[HSE06 hybrid DFT] β-Si3N4 in P6_3/m, point defect Cd_Si, most favourable atomic arrangement for each defect charge (remark: the spin is unsure; not checked against measurements): relaxation volume (charge 0) = 15.7 Å³
[HSE06 hybrid DFT] HfZrO4 in Pc, Al on Hf's site next to F on O's site, an ordered alloy, in its lowest form at each charge (remark: not checked against measurements): relaxation volume (charge 0) = -1.6 Å³, slope of the formation energy with tensile biaxial strain in the (001) plane (charge 0) = 35 meV/%, slope of the formation energy with tensile strain under uniaxial stress along [100] (charge 0) = -29 meV/%
[DFT (PBEsol)] L12 Al3Sc, point defect Cr_Al (remark: not checked against measurements): relaxation volume = 0.0 Å³, local moment on the solute = 2.8 μB, change in the total moment from the defect = 3.0 μB, slope of the formation energy with tensile biaxial strain in the (001) plane (minimum over orientations) = -3 meV/%, slope of the formation energy with tensile biaxial strain in the (001) plane (maximum over orientations) = 6 meV/%, slope of the formation energy with tensile strain under uniaxial stress along [100] (minimum over orientations) = -5 meV/%
[r2SCAN meta-GGA] RhAl in Pm-3m, Ni on Rh's site: relaxation volume (216-site supercell) = -2.3 Å³, distance from the defect atom to the nearest Al atom = 2.55 Å, Bader charge of the Ni defect atom = -1.25 e
[HSE06 hybrid DFT] o-HfO2 in Pca2_1, point defect C_i, minimum-energy geometry along the jump path (remark: a rival form or path lies close; not checked against measurements): relaxation volume (charge +4, Fermi level at the valence band top) = 14.5 Å³, relaxation volume (charge +4, Fermi level at the conduction band bottom) = 20.2 Å³
[r2SCAN meta-GGA] Al3 Ni2 in P-3m1, off-center H on the Al site, Al site, Wyckoff position 2d: relaxation volume (180-site supercell) = -2.2 Å³, distance from the defect atom to the nearest Ni atom = 1.61 Å, displacement of the H defect atom from the center of its site = 1.13 Å, Bader charge of the H defect atom = -0.31 e
[DFT (PBEsol)] Ni in Fm-3m, v_Ni-Pt_Ni associate, minimum-energy geometry along the jump path (remark: a rival form or path lies close; the same calculation in RPBE missed its lab check): relaxation volume = 1.5 Å³
[r2SCAN meta-GGA] 4H-SiC in P63mc, C on Si's site next to O on C's site, in its lowest form at each charge (remark: not checked against measurements): relaxation volume (charge +1, Fermi level at the valence band top) = -7.9 Å³, relaxation volume (charge +1, Fermi level at the conduction band bottom) = -7.5 Å³, slope of the formation energy with tensile biaxial strain in the (001) plane (charge +1, Fermi level at the valence band top) = 92 meV/%, slope of the formation energy with tensile strain under uniaxial stress along [100] (charge +1, Fermi level at the valence band top, minimum over orientations) = -24 meV/%, slope of the formation energy with tensile strain under uniaxial stress along [100] (charge +1, Fermi level at the valence band top, maximum over orientations) = 158 meV/%